Calculated properties

1. PNO2F6 (#12), at 2 GPa: HSE06+D3 cell parameter along the b axis 5.543 Å, unit-cell edge length c 4.787 Å, density 2.825 g cm⁻³, mean nearest-neighbor separation 1.463 Å
2. MgHfIrAl (#216): DFT (PBEsol) E_form -0.6 eV per atom
3. copper germanium sulfide (#44): PET-MAD-S 1.6 (machine-learned potential) relative energy vs. the Cmc21 polymorph -1.880 meV per atom
4. Ba2La2O2S3 (#12): vdW-DF (remark: doubtful) directionally averaged hole effective mass (harmonic mean) 3.005 m_0
5. Ga3AlBAs5 (#160): GFN1-xTB (tight binding) bulk modulus 71 GPa
6. V6C3N (R3): OFR2 (remark: doubtful: it includes the strain energy of another functional's geometry) E_form -0.8 eV per atom
7. Ta3InB (#221): optPBE-vdW E_form 0.1 eV per atom
8. LiZnSn (#216): r2SCAN meta-GGA E_form 0.0 eV per atom
9. WPd3 (#139): DFT-LDA near-Fermi-level density of states (DOS, window half-width ≈ 0.2 eV) 0.671 states/eV per atom, mean carrier speed at the Fermi energy 3.869 10⁵ m/s
10. Ti3Mo2Pt (#123), at 6 GPa: HISS near-Fermi-level density of states (DOS, window half-width ≈ 0.2 eV) 0.791 states/eV per atom
11. Cs2RbAsF6 (#225), +0.8% uniaxial strain along [110]: PET-MAD-S 1.6 (machine-learned potential) elastic strain energy 0.105 meV per atom, σ_uniaxial (tensile > 0) 0.213 GPa
12. Sc2Zr3N4 (#164): BEEF-vdW (remark: doubtful) near-Fermi-level density of states (DOS, window half-width ≈ 0.2 eV) 0.385 states/eV per atom